{"compound": "MnCoS", "space_group": "P-43m", "method": "SCAN", "density of states within about 0.4 eV of the Fermi energy [states/eV per atom]": 0.585, "near-E_F spin polarization [%]": 42.34, "largest local magnetic moment (spin contribution) [μ_B]": 3.712}